Calculated properties

crystal, symmetry, case, method, mean isomer shift against Ir metal [mm/s]
NbV2Ir3, P4/mmm, 193Ir Mössbauer resonance, r²SCAN, 1.22
Ir5Pd, Cmmm, 193Ir Mössbauer resonance, r²SCAN, 0.05
La2Ir4CuP3, P-4m2, 193Ir Mössbauer resonance, r²SCAN, -0.12
Ba7Ir12B12, R-3m, 193Ir Mössbauer resonance, r²SCAN, 0.83
TiIr2Ga2, Pmmn, 193Ir Mössbauer resonance, r²SCAN, 0.68
Ti2Ir5Ge, Pbam, 193Ir Mössbauer resonance, r²SCAN, 0.24
Y2Ir9B6, P6/mmm, 193Ir Mössbauer resonance, r²SCAN, -0.11
ordered IrGa0.5Al1.5, Pmc21, 193Ir Mössbauer resonance, r²SCAN, 0.22